formula & system & method & result \\
\hline
gaseous TiCp2(OH)2 & - & PBE0-D3(BJ) & shortest center-to-ligand Ti-C distance 2.398 Å; longest center-to-ligand Ti-C distance 2.438 Å; Ti-L bond length (L bound through O) 1.876 Å; intrinsic atomic orbital charge on the central Ti 1.39 e; net atomic charge of the central titanium atom by Bader partitioning 2.05 e \\
gaseous TiCpF3⁻ & doublet, anion of: (cyclopentadienyl)trifluorotitanium & ωB97X-D3(BJ) & length of the shortest bond between central Ti and ligand C 2.388 Å; longest center-to-ligand Ti–C distance 2.542 Å; length of the shortest bond between central Ti and ligand F 1.865 Å; longest center-to-ligand Ti–F distance 1.895 Å; min ∠(Cp–Ti–F) 110 °; widest Cp-Ti-F bond angle 126 ° \\
gaseous TiCpMe3⁺ & doublet, rearranged, cation of: (cyclopentadienyl)trimethyltitanium & ωB97X-D3(BJ) & closest Ti-C distance 2.047 Å \\
gaseous TiCp2Cl⁺ & singlet, cation of: chlorobis(cyclopentadienyl)titanium & ωB97X-D3(BJ) & length of the shortest bond between central Ti and ligand C 2.293 Å; longest center-to-ligand Ti–C distance 2.330 Å; d(Ti–Cl) 2.230 Å; θ_min(Cl–Ti–Cp) 111 °; maximum Cl–Ti–Cp_cent angle 112 °; centroid–Ti–centroid angle of the Cp rings 137 ° \\
gaseous Ti(MeCp)Br3⁺ & doublet, cation of: tribromo(methylcyclopentadienyl)titanium & ωB97X-D3(BJ) & length of the shortest bond between central Ti and ligand C 2.397 Å; longest center-to-ligand Ti–C distance 2.449 Å; centre-to-ligand Ti–Br distance 2.299 Å; smallest bromine–titanium–bromine angle 104 °; largest Br–Ti–Br bond angle 107 °; smallest Br-Ti-MeCp angle 107 degrees \\
gaseous TiCp(NMe2)3 & - & PBE0-D3(BJ) & shortest center-to-ligand Ti-C distance 2.398 Å; longest center-to-ligand Ti-C distance 2.426 Å; Ti-L bond length (L bound through N) 1.914 Å; intrinsic atomic orbital charge on the central Ti 1.30 e; net atomic charge of the central titanium atom by Bader partitioning 2.04 e \\
gaseous Ti(C5Me5)(OMe) & name: methoxo(pentamethylcyclopentadienyl)titanium & ωB97X-D3(BJ) & length of the shortest bond between central Ti and ligand C 2.319 Å; longest center-to-ligand Ti–C distance 2.379 Å; d(Ti–O) 1.836 Å; C5Me5-Ti-O angle 179 degrees \\